First-principles data

PBEsol gives Mg substituting for Ti in Ti2Mo2Ru (I4/mmm) (1 in 10) an electronic density of states near the Fermi level (within about 0.4 eV) of 0.640 states/eV per atom.
EV93 gives a neutral Co vacancy defect (v_Co) in Zr2IrCo3 (R-3m, #166) (24-atom host supercell) an electronic density of states near the Fermi level (within about 0.4 eV) of 1.241 states/eV per atom.
LDA gives Ir4Ni4Pd (I4/mmm) an electronic density of states near the Fermi level (within about 0.4 eV) of 1.584 states/eV per atom, a DOS spin polarization near EF of -4.70 % and a maximum local spin moment of 0.231 Bohr magnetons.
LDA predicts that a neutral H interstitial in Mg3Pd2Ag3 (P-62m) (24-atom cell, from the pure elements) (remark: doubtful: it includes the strain energy of another functional's geometry) has a ΔEf of -0.21 eV.
PET-OMat-S (machine-learned potential) predicts that MnNiZn4Cd2 (P4/mmm, #123) has a bulk modulus of 68 GPa.
mBEEF predicts that a (11-20)-oriented surface of Y2SiSe (R-3m, #166) (12.1 Å thick film) has an electronic density of states near the Fermi level (within about 0.2 eV) of 0.261 states/eV per atom.
HSE06 predicts that a (001)-oriented surface of BaTiS4 (C2/c, #15) (5.6 Å thick film) has a CBM depth below vacuum of 3.12 eV.
r2SCAN gives Ni5As2 (C2/c, #15) a length of lattice vector a of 7.679 Å, a lattice constant b of 11.22 Å and a unit cell dimension c of 4.978 Å.
HSE12s predicts that the (10-10) surface of Rb2NaRhBr6 (P-3m1) (12.7 Å film) has a computed bandgap energy of 3.45 eV.
PET-OMat-S (machine-learned potential) gives Zr2Hf4SeS (Amm2, #38) a S-wave velocity of the polycrystalline material of 2.016 km/s and a Debye temperature from elastic constants of 249.0 K.
r2SCAN+SOC predicts that the (110) surface of Y3Ag2In (P4/mmm) (7.6 Å film) has an electronic density of states near the Fermi level (within about 0.2 eV) of 1.005 states/eV per atom.
r2SCAN gives a (001)-oriented surface of Sb2O3 (Pccn, #56) (5.4 Å thick film) a valence band maximum below the vacuum level of 6.08 eV.